First-principles data

formula  space group  system  functional  remark  result
orthorhombic Co<sub>2</sub>Ni<sub>2</sub>GeSi<sub>3</sub>(110) surface  Fmm2  11.0 Å slab  LDA  doubtful: it includes the strain energy of another functional's geometry  surface energy 1.5 J/m²
hexagonal YAgSn(10-10) surface  P6<sub>3</sub>mc  4.0 Å slab  HSE06  -  calculated band gap 0.0 eV